{"formula": "platinum(IV) sulfide", "case": "nanosheet", "xc": "PBEsol", "remark": "without LO-TO splitting", "top zone-centre optical mode [cm^-1]": 335}